Crystal; Symmetry; System; Theory; Net spin on all the Al atoms [electrons]; Net spin on all the Ge atoms [electrons]; Net spin on all the H atoms [electrons]; Net spin on all the O atoms [electrons]
alpha-Al2O3; R-3c; Ge on Al's site next to interstitial H, charge -1, spin 1/2, about C3 symmetry; PBEsol on HSE06 geometries; 0.02; 0.43; 0.07; 0.48